First-principles data

ScInGaN3 [#44], neutral gallium vacancy, in-plane biaxial strain of -2.4%, (001)-oriented ({001} in the tetragonal setting), supercell size 30 atoms
functional: GGA-PBEsol
average nearest-neighbor outward relaxation at the defect site: 0.372 Å
maximum atomic displacement in the host lattice: 0.385 Å